{"compound": "NaCN", "space_group": "Pnma", "method": "PET-OMat-S+D3(BJ) (machine-learned potential)", "remark": "doubtful: it relaxed to a cell whose proportions differ from the given one's by over 8%", "formation energy per atom [eV atom⁻¹]": -0.23, "lab value": "NaCN (Fm-3m): formation enthalpy = -89.76 kJ/mol, or -0.3101 eV/atom (298 K)"}
{"compound": "MnFe4PtNi2", "space_group": "Cm, monoclinic", "method": "HSE06", "remark": "doubtful: it includes the strain energy of another functional's geometry", "formation energy per atom [eV atom⁻¹]": -0.16}
{"compound": "FeNiRh4S8", "space_group": "F-43m, cubic", "method": "MACE-MPA-0 (machine-learned potential)", "formation energy per atom [eV atom⁻¹]": -0.45}
{"compound": "BaPdGe", "space_group": "P213, cubic", "method": "r2SCAN+SOC", "formation energy per atom [eV atom⁻¹]": -0.82}
{"compound": "ordered InGa3As0.5P0.5Bi3", "space_group": "Imm2, orthorhombic", "method": "r2SCAN", "formation energy per atom [eV atom⁻¹]": -0.09}
{"compound": "TaNb2Mn3", "space_group": "P4/mmm, tetragonal", "method": "PBEsol", "formation energy per atom [eV atom⁻¹]": -0.19}
{"compound": "MnNiCo6B4", "space_group": "Amm2, orthorhombic", "method": "PBEsol", "formation energy per atom [eV atom⁻¹]": -0.33}
{"compound": "RbSn2Br5", "space_group": "I4/mcm, tetragonal", "method": "vdW-DF-cx", "formation energy per atom [eV atom⁻¹]": -1.40}